formula	space group	system	theory	theoretical E_g^dir [eV]	experiment
Be2SSe	#115	-	DFT-r2SCAN	3.217	-
BaLu2Se4	Fd-3m	-	DFT (LDA)	2.143	-
RbClF2	#166	fixed CsClF2 cell	DFT-HSE06	5.499	-
Au2ZnSiS4	#31	(001) plane strained biaxially by -1.2%	r2SCAN0	3.588	-
Sn3Zn2SeSTe3	Cm	on the lattice of Pb3Zn2SeSTe3	r2SCAN+rVV10	0.793	-
SiBr2Cl	C2/m	-	r2SCAN+D3(BJ)	4.755	-
KScSe2 (potassium scandium selenide)	#166	fixed KScS2 cell	HISS	3.607	-
Pb2AlNbO6 (lead aluminum niobium oxide)	#225	-	HISS	4.297	-
NaPtPS4	#140	1 GPa	B1WC	2.798	-
MgHg7SSe7	#156	-	B3PW91	0.284	-
zircon-type hafnium silicate	-	uniaxial strain ε = -3% along [110]	RS-DDH+SOC	8.579	-
Mg2SiO4	Fd-3m	-	optB88-vdW	4.781	Mg2SiO4 (forsterite, Pnma): band gap = 8.8 eV